DFT results

Within r2SCAN+rVV10, a wurtzite Al₀.₆₇Sc₀.₃₃N(0001) capacitor with short-circuited Pt(111) electrodes (8 cation planes thick, ordered alloy with zigzag chains of the rarer cation, fcc Pt strained to fit the film, abrupt single-domain model, polarized from bottom to top, with one added N atom in the layer of cation plane 4 from the bottom, one per 55 Å², neutral cell, planes counted from the interface that the polarization points away from) (remark: not checked against measurements) is found to have a defect-induced band-edge shift in cation plane 1 (referenced to EF) of 0.14 eV, a defect-induced band-edge shift in cation plane 2 (referenced to EF) of 0.29 eV, a defect-induced band-edge shift in cation plane 3 (referenced to EF) of 0.35 eV, a defect-induced band-edge shift in cation plane 4 (referenced to EF) of 0.45 eV, a defect-induced band-edge shift in cation plane 5 (referenced to EF) of 0.28 eV and a defect-induced band-edge shift in cation plane 6 (referenced to EF) of 0.25 eV. (001)-oriented polar orthorhombic Hf₀.₅Zr₀.₅O₂ (space group Pca2_1) between short-circuited (110)-oriented molybdenum electrodes (8 cation layers thick, ordered cation sublattice, bcc Mo matched to the film's in-plane cell, single-domain model with abrupt interfaces, polarization taken relative to cubic fluorite, polarization pointing upward, one added O between cation layers 2 and 3 from the bottom, 1 O per 79 Å², neutral supercell, layer indices from the interface at the tail of P) was studied in r2SCAN+rVV10 (remark: not checked against measurements), where its defect-induced band-edge shift in cation plane 1 (referenced to EF) equals -0.06 eV, its defect-induced band-edge shift in cation plane 2 (referenced to EF) equals -0.20 eV, its defect-induced band-edge shift in cation plane 3 (referenced to EF) equals -0.15 eV, its defect-induced band-edge shift in cation plane 4 (referenced to EF) equals -0.07 eV, its defect-induced band-edge shift in cation plane 5 (referenced to EF) equals -0.04 eV and its defect-induced band-edge shift in cation plane 6 (referenced to EF) equals -0.03 eV. Within r2SCAN+rVV10, the CoSi₂/Al₀.₆₇Sc₀.₃₃N/CoSi₂ stack in short circuit ((0001)-oriented wurtzite film, Si-terminated (111) electrodes) (8 cation planes thick, ordered alloy with zigzag chains of the rarer cation, fluorite-type CoSi2 strained to fit the film, abrupt single-domain model, polarized from bottom to top, with one N vacancy in the outermost layer at the bottom interface, one per 83 Å², neutral cell, planes counted from the interface that the polarization points away from) (remark: not checked against measurements; an electrode reconstructed) is found to have a defect-induced band-edge shift in cation plane 1 (referenced to EF) of -0.01 eV, a defect-induced band-edge shift in cation plane 2 (referenced to EF) of 0.11 eV, a defect-induced band-edge shift in cation plane 3 (referenced to EF) of 0.09 eV, a defect-induced band-edge shift in cation plane 4 (referenced to EF) of 0.07 eV, a defect-induced band-edge shift in cation plane 5 (referenced to EF) of 0.06 eV and a defect-induced band-edge shift in cation plane 6 (referenced to EF) of 0.06 eV.